Calculated properties

compound  space group  system  theory  remark  result
(2,4-dimethylpentadienyl)(ethylcyclopentadienyl)ruthenium adsorbed on bare Ru(0001)  -  coverage 0.99 per nm², intact  rev-vdW-DF2  partly dissociated, with a bond stretched by over 18%  shortest bond from adsorbate Ru to surface Ru 2.59 Å
hydroxylated wurtzite ZnO(0001), with 5.6 bridging OH per nm²  -  surface O atom (bonded to H and 2 Zn; accepting an H bond from O; 0.2 Å above the adsorbate-free surface's top heavy atom) beside the adsorbed product of the step O-InMe2* + H2O → O-InMe(OH)* + CH4 (earlier: InMe3 binds at O-H and loses Me as CH4), coverage 0.92 per nm²  HSE06 ΔSCF on r²SCAN+rVV10 geometries  its lab check passed, but had no case like this; the slab has an unscreened polarization field; the slab's own field lowers the top's lines by roughly 0.2 eV against the substrate's; the product may have lower forms  core-level O 1s binding energy (from the vacuum level of the adsorbate-free surface, calibrated to one measured line) 534.48 eV; core-level O 1s binding-energy shift (relative to the substrate's own line) 1.36 eV
HfI4 on hydroxylated α-cristobalite SiO2(101) with 4.9 Q3 silanols per nm²  -  coverage 0.61 per nm², intact  HSE06-D3//r²SCAN+rVV10  the same calculation in r2SCAN+rVV10 missed its lab check  adsorption energy (negative if bound) -1.32 eV
isolated neutral V–Te atom pair  -  lowest electronic state found, positive if the Te end is positive  scalar-relativistic r²SCAN  -  dipole moment (0.7 Å apart) 0.28 D; dipole moment (0.8 Å apart) -3.00 D; dipole moment (0.9 Å apart) -3.37 D; dipole moment (1 Å apart) -2.74 D; dipole moment (1.1 Å apart) -0.83 D; dipole moment (1.2 Å apart) -0.68 D
Si-doped polar orthorhombic (Pca2_1) HfO2 with Si on 6.25% of cation sites, the dopants filling adjacent cation planes normal to the polar phase's c axis in turn  -  stress-free, Hf30Si2O64 cell, single domain, axis 1 the long one and 3 along the polarization as counted from fluorite  r²SCAN+rVV10  not checked against measurements  piezoelectric constant d33,f of a clamped film (along c) -3.46 pm/V
gas-phase dissociation Hf(tBu)Cl3⁻ → HfCl3⁻ + tBu  -  -  ωB97M-V//ωB97X-D3(BJ)  not checked against measurements  dissociation energy at 0 K 2.42 eV
gas-phase dissociative electron attachment e⁻ + HfCpF2 → HfCpF + F⁻  -  -  ωB97M-V//ωB97X-D3(BJ)  not checked against measurements; spin-contaminated  thermochemical threshold energy at 0 K 3.35 eV
the gas-phase dissociative ionization e⁻ + ReO3Br → ReO2Br⁺ + O + 2 e⁻  -  -  r²SCAN-D4//ωB97X-D3(BJ)  not checked against measurements  thermochemical threshold energy at 0 K 15.76 eV
reactant complex of the gas-phase oxidative addition Ru(Me-amd)2(CO) + NH3 → RuH(Me-amd)2(NH2)(CO)  -  singlet; Me-amd: N,N'-dimethylacetamidinate  PW6B95-D3(BJ)//ωB97X-D3(BJ)  not checked against measurements  enthalpy at 298 K relative to the separated reactants -94.4 kJ/mol
CH3CH(C)NC(CH3)NCH(CH)CH3* dissociation into CH3CH(C)NC(CH3)N* and CH3CHCH* on Co(0001)  -  -  RPBE//rev-vdW-DF2  -  activation barrier from the adsorbed reactant 1.17 eV
unsupported (100) nanosheet of 8 cation layers taken from cubic rock-salt MgO (Fm-3m)  -  2×2 cell, with 5 H2O taken up on each face per 35 Å² cell  r²SCAN+rVV10  not checked against measurements; some molecules are loosely bound and turn easily; sensitive to the arrangement of H; the k-mesh can miss a band edge  ionisation energy (mean of both faces) 4.58 eV; electron affinity (mean of both faces) 0.63 eV; calculated band gap (counting any surface states) 4.0 eV
reaction SiHF2-SiH3 + HF (Si-Si cleavage, aqueous, Si cluster model)  -  3 further explicit waters, etchant at 1 mol/L, associative path  DLPNO-CCSD(T)/CBS//B3LYP-D4 plus ωB97M-V/SMD solvation  this method missed its lab check  Gibbs energy barrier at 25 °C (largest rise from the reactants or any minimum reached first) 86.0 kJ/mol; log10 of the Eyring rate per bond in s⁻¹ (25 °C, 1 mol/L of etchant) -2.3
amorphous InGaZnO4 (cooled at 3 K/ps)  -  O atom (bonded to 1 In, 1 Ga and 2 Zn; 3.17 Å from the defect) at interstitial H (charge -1; as a hydroxyl; nearest metals In at 2.5 Å, Zn at 2.6 Å, In at 2.6 Å, Ga at 2.8 Å and Zn at 2.8 Å)  HSE06 on r²SCAN geometries  such values missed their lab check; a learned potential made the glass; it may ionize in a larger cell; metals trap two of the electrons, and in HSE06 such forms are almost never as stable as charge +1  quadrupole coupling C_Q of ¹⁷O 2.49 MHz
cobalt cluster containing 6 atoms, supported on iridium(111)  -  unreacted with the surface  RPBE  the same calculation in r2SCAN+rVV10 missed its lab check; a larger cell may hold a lower, longer shape  energy of the heaped or upright form less the flat-lying form 0.68 eV
the gas-phase reaction AlMe2(nPr) → AlHMe2 + propene  -  -  transition-state theory on CCSD(T)//PBE0-D3(BJ)  not checked against measurements  log10 of the high-pressure rate constant in s⁻¹ (200 °C) -1.3; log10 of the high-pressure rate constant in s⁻¹ (300 °C) 1.2; log10 of the high-pressure rate constant in s⁻¹ (400 °C) 3.0
gaseous SbH2(OMe)⁺  -  doublet, cation of: dihydrido(methoxo)antimony  ωB97X-D3(BJ)  -  zero-point energy 1.510 eV; lowest harmonic wavenumber 113 cm-1; highest harmonic wavenumber 3182 cm-1
an extra Ru atom in hydrogenated amorphous silicon carbonitride (SiCN:H) with 21% H  -  charge +1, Fermi level at mid-gap, mean over cells' lowest sites  r²SCAN+rVV10 on r²SCAN geometries  not checked against measurements; the glass is a bond-switching model; the guest binds to a flaw of the glass in some cells; the glass settled further in some cells  solution energy (against bulk Ru) 1.31 eV; solution energy (against a free Ru atom) -5.37 eV
HfO2  P42/nmc  Cr on Hf's site, in the growth that favours it most, with chemical potentials relative to the elements of -4.49 eV for Cr and -9.07 eV for Hf  r²SCAN with HSE06 band edges  not checked against measurements  formation energy with Fermi level at valence band top (charge +2) -2.12 eV; formation energy with Fermi level at valence band top (charge +1) -0.44 eV; formation energy with Fermi level at valence band top (charge 0) 1.35 eV; formation energy with Fermi level at valence band top (charge -1) 3.83 eV; formation energy with Fermi level at valence band top (charge -2) 8.30 eV; formation energy with Fermi level at valence band top (charge -3) 13.96 eV
interstitial B inside the layer in free-standing monolayer 2H-MoTe2  -  -  dielectric-dependent range-separated hybrid r²SCAN  such values missed their lab check  transition level above valence band (+1/0) 0.83 eV; transition level below conduction band (+1/0) 1.07 eV; transition level relative to the vacuum level (+1/0) -4.57 eV; transition level above valence band (0/-1) 1.29 eV; transition level below conduction band (0/-1) 0.61 eV; transition level relative to the vacuum level (0/-1) -4.10 eV
(Mg, Ta)-codoped w-AlN with Mg on 16.7% and Ta on 8.33% of cation sites  -  stress-free, one quasi-random Al36Mg8Ta4N48 cell, single domain  r²SCAN  not checked against measurements  elastic constant C11 339 GPa; elastic constant C12 131 GPa; elastic constant C13 110 GPa; elastic constant C33 285 GPa; elastic constant C44 105 GPa
gaseous CoBr(CO)2⁺  -  quartet, cation of: bromodicarbonylcobalt  r²SCAN-D4//ωB97X-D3(BJ)  -  electronic energy of the doublet relative to the quartet 0.02 eV
a parallel bilayer of MoSe2 sliding from AbA BcB to AbA CaC stacking  -  under a vertical pressure of 2 GPa, sites lettered from the bottom, anions in capitals  optB86b-vdW  not checked against measurements; sensitive to the choice of valence shells  sliding barrier 30.17 meV per unit cell; sliding barrier per area 3.216 meV/Å²; peak interlayer shear stress 852 MPa
β-silicon nitride  -  Ge substituting for Si, net spin 0 μB at charge 0 and 1 μB at charge -1  HSE  one charge is never the lowest (negative U); such values missed their lab check  relaxation energy (charge 0, from the geometry of charge -1) 1.67 eV; Huang Rhys factor (charge 0, from the geometry of charge -1) 35; effective phonon energy (charge 0, along the 0/-1 configuration coordinate) 43 meV; effective phonon energy (charge -1, along the 0/-1 configuration coordinate) 40 meV; emission width at 0 K (hole capture at charge -1) 0.70 eV
adsorbed ethanol on the bare (0001) surface of titanium  -  coverage 0.84 per nm², intact  r²SCAN+rVV10  the slab's magnetism is unchecked; the slab's magnetism is probably much exaggerated; at best metastable, as a reacted form is lower in r2SCAN+rVV10  deformation energy of the surface 0.17 eV; deformation energy of the adsorbate 0.07 eV; interaction energy of the deformed adsorbate and surface -1.16 eV; nonlocal dispersion term of the adsorption energy -0.26 eV
clean GaAs(001)-c(4×4)β surface  -  reaction H2(g) → H* + H* (dissociative adsorption) at the two atoms of one dimer (bare As and bare As), the dimer is the middle one of its block, 1.28 nm² cell  r²SCAN+rVV10  other bonds change too  length of the new H-As bond in the product (shorter of two) 1.51 Å; length of the new H-As bond in the product (longer of two) 1.56 Å
the gas-phase dissociation GeF(OH)2 → GeF(OH) + OH  -  -  PBE0-D3(BJ)//ωB97X-D3(BJ)  not checked against measurements  bond dissociation energy at 0 K 1.99 eV
electron-impact dissociative attachment of ZrCl3(OAc) gas forming ZrCl2(OAc) and Cl⁻  -  -  ωB97M-V//ωB97X-D3(BJ)  not checked against measurements  thermochemical threshold energy at 0 K 1.10 eV
aqueous-phase reaction of HF, aided by H3O⁺, with the silicon nitride model compound Si(NH2)3-NHSiH3 to break the Si–N bond  -  3 further explicit waters, etchant at 1 mol/L, its parts already together, associative path  ωB97M-V/SMD//B3LYP-D4  this method missed its lab check; in ωB97M-V/SMD it lies below a neighboring minimum, so is no barrier from that side  Gibbs energy of the fourth transition state relative to the separated reactants (H transfer, 25 °C) -116.0 kJ/mol
gas-phase dissociation MoCp(allyl)(CO) → Mo(allyl)(CO) + Cp  -  -  ωB97M-V//ωB97X-D3(BJ)  not checked against measurements; a ground state's spin is unsure  bond dissociation energy at 0 K 4.62 eV
indium-doped zinc blende Al0.67Sc0.33N, 8.33 at.% on the cation sublattice  -  stress-free, one quasi-random Al28Sc16In4N48 cell  HSE06 on r²SCAN+rVV10 geometries  this method missed its lab check  calculated band gap (counting any defect levels) 4.0 eV
insertion reaction SiH4 + GeH2 → GeH3SiH3 in the gas phase  -  -  CCSD(T)//ωB97X-D3(BJ)  -  reaction enthalpy at 298 K -176.9 kJ/mol
the gas-phase ion-pair formation e⁻ + Zr(NH2)3(NMe2) → Zr(NH2)2(NMe2)⁺ + NH2⁻ + e⁻  -  -  ωB97M-V//ωB97X-D3(BJ)  not checked against measurements  thermochemical threshold energy at 0 K 9.09 eV